DFT results

Formula  Symmetry  System  Method  Remark  Energy of substitution [eV]
AuPtRhTi  I-4m2  lithium atom occupying a gold lattice site (Li(Au)), substitution level 1/8  MACE-MPA-0 (machine-learned potential)  -  -0.3
Ag2Au2Mg3  C2/m  indium atom occupying a magnesium lattice site (In(Mg)) (next to 2 Ag, 6 Au and 6 Mg), substitution level 1/12  DFT (r2SCAN)  -  0.6
ZnMoZrHf  P4mm  vanadium atom occupying a zirconium lattice site, substitution level 1/8  PET-OMAD-S (machine-learned potential)  -  0.6
Ir2BaBP  I4mm  gallium atom occupying a boron lattice site (Ga(B)), substitution level 1/5  hybrid DFT (HSE06)  -  -0.3
Ni4Pd4Pt  I4/mmm  cobalt atom occupying a nickel lattice site (Co(Ni)), substitution level 1/12  SevenNet-0 (machine-learned potential)  -  0.1
CsCl-type AlPd  -  tungsten atom occupying a palladium lattice site (W(Pd)), substitution level 1/16  r2SCAN+D3(BJ)-ATM+SOC  doubtful  2.4
manganese  I-43m  substitutional zinc (Zn(Mn)) (site 3 of 4), substitution level 1/29  DFT (PBEsol)  doubtful: the cells may be in different spin or electronic states, so their differences needn't come from the stated change  1.4
Ga6P5Sb  Cm  Pb substituting for Ga (site 1 of 4), 1 in 18  hybrid DFT (HSE06)  doubtful: the cell isn't fully relaxed  1.9
CuPS  Pnma  carbon atom occupying a phosphorus lattice site (C(P)), substitution level 1/8  DFT (PBEsol)  -  2.2
HfTaC2  R-3m  Nb substituting for Ta, 1 in 7  DFT (PBEsol)  -  0.1
Al2Cu3Ti  P63/mmc  zinc atom occupying an aluminum lattice site (Zn(Al)), substitution level 1/12  DFT (r2SCAN)  -  0.5
K3H2F  Immm  selenium atom occupying a fluorine lattice site (Se(F)), substitution level 1/5  r2SCAN+rVV10  -  5.3
Mg2C3  C2/m  Zn substituting for Mg, 1 in 24  r2SCAN+SOC  -  1.6
NiIr2Sc3  P-3m1  palladium atom occupying an iridium lattice site (Pd(Ir)) (site 2 of 3), substitution level 1/12  OFR2  doubtful: it includes the strain energy of another functional's geometry  0.3
CrTi3TaC5  R3m  Hf substituting for Ti (site 3 of 3), 1 in 12  DFT (r2SCAN)  -  0.1
BiAsSe  Pnma  Sn substituting for As, 1 in 8  PET-MAD-S 1.6 (machine-learned potential)  -  0.4
Pd4Ag  C2/m  Cu substituting for Pd (next to 4 Ag and 8 Pd), 1 in 28  r2SCAN+D3(BJ)  doubtful: it includes the strain energy of another functional's geometry  -0.1
CuIr4  I4/m  silver atom occupying a copper lattice site (Ag(Cu)), substitution level 1/8  vdW-DF3-opt1  doubtful: it includes the strain energy of another functional's geometry  1.1
Cd7MgSe6Te2  C2  chlorine atom occupying a selenium lattice site (Cl(Se)) (site 2 of 3), substitution level 1/18  DFT (r2SCAN)  doubtful  0.6
Hf4SSe3Te4  Pm  lutetium atom occupying a hafnium lattice site (Lu(Hf)) (site 3 of 4), substitution level 1/8  HSE06+D3(BJ)  doubtful: it includes the strain energy of another functional's geometry  -0.4
Zn5CuHf6  C2/m  gallium atom occupying a zinc lattice site (Ga(Zn)) (site 1 of 3), substitution level 1/10  hybrid DFT (HSE06)  -  -0.7
Na2FrSbS4  I-42m  phosphorus atom occupying an antimony lattice site (P(Sb)), substitution level 1/4  r2SCAN+rVV10  -  -0.6
Ga2In2P3Sb  Pm  arsenic atom occupying an antimony lattice site (As(Sb)), substitution level 1/4  TM  doubtful: it includes the strain energy of another functional's geometry  -0.9
copper germanium sulfide  Imm2  bismuth atom occupying a germanium lattice site (Bi(Ge)), substitution level 1/5  DFT-LDA  doubtful: it includes the strain energy of another functional's geometry  0.9